First-principles data

When a sheet of Ga2SeS [P3m1] (1 layer) is calculated with r2SCAN+D3(BJ) (remark: doubtful), the E_vac − E_CBM is 3.53 eV.
When a 2D form of Bi2InSbS6 [#8] (layer count 2) is calculated with PBE+D3 (remark: doubtful), the E_vac − E_CBM is 5.38 eV.